crystal & symmetry & functional & N(E) within ~0.2 eV of E$_{F}$ [states/eV per atom] \\
\hline
ZrTa6Nb2 & P-3m1 & PBEsol & 1.386 \\